ωB97X-D3(BJ) gives the product complex of the gas-phase ligand exchange Rh(C2H4)2(acac) + BH3 → RhH(C2H4)2 + BH2OC(CH3)(CHC(CH3)(O)) (singlet; acac: acetylacetonate) a length of the Rh–O bond that is cleaved in the reaction of 3.46 angstrom, a Mayer bond order of the Rh–O bond broken in the reaction of 0.00, a length of the B–H bond that is cleaved in the reaction of 2.77 angstrom, a Mayer bond order of the B–H bond broken in the reaction of 0.00, a r(Rh–H) for the bond made in the reaction of 1.49 angstrom and a MBO of the Rh–H bond that forms in the reaction of 0.95.
ωB97X-D3(BJ) predicts that gaseous RhOCl⁺ (doublet, cation of: chlorooxorhodium) (remark: a ground state's spin is unsure) has an interatomic distance d(Rh-O) of 1.616 angstrom, an interatomic distance d(Rh-Cl) of 2.136 angstrom and a bond angle ∠(Cl–Rh–O) of 132 degrees.
ωB97X-D3(BJ) gives the transition state of the gas-phase ligand exchange Rh(acac)(cod) + BH3 → RhH(cod) + BH2OC(CH3)(CHC(CH3)(O)) (singlet path, step 2 of 2; acac: acetylacetonate, cod: 1,5-cyclooctadiene) a length of the Rh–O bond that is cleaved in the reaction of 2.42 angstrom, a Mayer bond order of the Rh–O bond broken in the reaction of 0.12, a length of the B–H bond that is cleaved in the reaction of 1.36 angstrom, a Mayer bond order of the B–H bond broken in the reaction of 0.65, a r(Rh–H) for the bond made in the reaction of 1.71 angstrom and a MBO of the Rh–H bond that forms in the reaction of 0.32.
ωB97X-D3(BJ) predicts that the gas-phase protolysis Rh(CH2CHCH2)3 + CH3OH → Rh(CH2CHCH2)2(CH3O) + CH3CHCH2 has a length of the newly formed Rh–O bond in the first product of 1.99 angstrom, a Mayer's bond order for the new rhodium-oxygen bond in the first-listed product of 0.64, a q_Hirshfeld(Rh) in product 1 of 0.45 e, a H-C distance (new bond, second product) of 1.10 angstrom and a MBO(H–C) for the new bond in the second product of 0.96.
PBE0-D3(BJ) predicts that gaseous Rh(acac)(C2H4)2 (acac: acetylacetonato) has a Rh-O bond length (central atom to ligand) of 2.037 angstrom, a Rh-C bond length (central atom to ligand) of 2.101 angstrom, a central Rh atomic charge from intrinsic atomic orbitals of 0.70 e and a q_Bader(Rh), central atom of 0.72 e.
ωB97X-D3(BJ) predicts that gaseous Rh(dmae) (name: (2-dimethylaminoethoxo)rhodium) (remark: a ground state's spin is unsure) has an interatomic distance d(Rh-O) of 1.953 angstrom, an interatomic distance d(Rh-N) of 2.125 angstrom and a bond angle ∠(N–Rh–O) of 86 degrees.
PBE0-D3(BJ) gives gaseous Rh(acac)3 (acac: acetylacetonato) a Rh-O bond length (central atom to ligand) of 1.991 angstrom, a central Rh atomic charge from intrinsic atomic orbitals of 1.23 e and a q_Bader(Rh), central atom of 1.53 e.
ωB97X-D3(BJ) gives gaseous RhOBr2⁺ (triplet, cation of: dibromooxorhodium) an interatomic distance d(Rh-O) of 1.624 angstrom, a center-to-ligand Rh-Br separation of 2.248 angstrom, a Br–Rh–Br angle of 116 degrees and a bond angle ∠(Br–Rh–O) of 122 degrees.